compound	system	functional	remark	⁶⁹Ga isotropic hyperfine coupling [MHz]	axial hyperfine coupling constant b of ⁶⁹Ga (with A∥ = a + 2b) [MHz]
GaN	defect pair of an iron dopant on a gallium site and a boron dopant on a gallium site (FeGa–BGa), charge +1, spin 3, about C1 symmetry, nucleus: Ga with 4 N at 1.95 to 1.96 Å, 3.23 Å from the atom with the most spin	hybrid DFT (HSE06)	a state with opposed spins is lower; not HSE06's ground state; the isotropic part lacks core polarization	5.59	0.84